Computed values

Ca2ScTaO6 in P-1 by r2SCAN => crystallographic density D$_{x}$ 5.45 g/cm3, energy relative to the most stable decomposition products 46 meV per atom, atomisation energy per atom 6.78 eV per atom
rhombohedral Al$_{14}$Zn$_{3}$Ta$_{2}$Si in No. 166 by r2SCAN => crystallographic density D$_{x}$ 5.10 g/cm3, energy relative to the most stable decomposition products 142 meV per atom, atomisation energy per atom 3.77 eV per atom, total density of states (TDOS) at E$_{F}$ 0.41 per eV per atom
orthorhombic CdGeS in No. 44 by r2SCAN+rVV10 => crystallographic density D$_{x}$ 4.96 g/cm3, energy relative to the most stable decomposition products 63 meV per atom, atomisation energy per atom 3.28 eV per atom
orthorhombic CuPrCsTe$_{3}$ in No. 63 by optB86b-vdW => crystallographic density D$_{x}$ 5.58 g/cm3, energy relative to the most stable decomposition products 71 meV per atom, total density of states (TDOS) at E$_{F}$ 0.67 per eV per atom